Calculated properties

PBEsol predicts that NaLaAuSb (F-43m) (on the lattice of NaLaAuBi) has a lowest zone-centre optic mode frequency (negative when imaginary) of 48.22 1/cm.

r2SCAN+rVV10 predicts that TaMoS3Te (P3m1) (+1% biaxial strain in the (0001) plane) has a theoretical VBM–CBM gap of 0.0 eV.

PBEsol predicts that TaNbVSi6 (P2) has a volume per atom of 14 A^3/atom.

BEEF-vdW predicts that NbTa2Ru3 (Cmmm) has a D(E) averaged from about 0.4 eV below to about 0.4 eV above EF of 1.010 states/eV per atom.

PBEsol+SOC gives tetragonal CrZnAl2 (No. 119) (at the lattice parameters of WZnAl2) a D(E) averaged from about 0.2 eV below to about 0.2 eV above EF of 0.332 states/eV per atom and a maximum local spin moment of 0.000 Bohr magnetons.

r2SCAN gives tetragonal ZnAl2SnAs4 (No. 121) (remark: doubtful) a CBM effective mass of 0.10 m_0.

r2SCAN+rVV10 predicts that orthorhombic niobium(V) oxide (Nb2O5) (No. 59) has a theoretical min. direct gap of 3.410 eV. In experiments on Nb2O5 (orthorhombic, Pbam), the band gap is 3.5 eV.

LDA predicts that cubic Ca6HfSe2S6 (No. 225) has a volume per atom of 23 A^3/atom.

MACE-MPA-0 (machine-learned potential) predicts that L12 Pt3Sn (Pm-3m) (+0.5% biaxial strain in the (111) plane) has an elastic strain energy of 0.622 meV/atom and a mean in-plane normal stress in the tension-positive convention of 1.183 GPa.

TASK predicts that trigonal Ca2MgS3 (No. 164) has a theoretical VBM–CBM gap of 3.8 eV.

PBEsol+DMFT gives ThCr2Si2-type SrCo2Si2 a maximum PM-phase persistent d-shell moment of 0.105 Bohr magnetons, a largest instantaneous d-shell magnetic moment of 1.353 Bohr magnetons and a quasiparticle mass enhancement factor m*/mb of 1.206.

r2SCAN predicts that orthorhombic SnSi3 (No. 44) (uniaxial strain ∥ [001]: -1.6%) has an elastic strain energy of 2.586 meV/atom and a uniaxial stress (+ tensile, − compressive) of -2.205 GPa.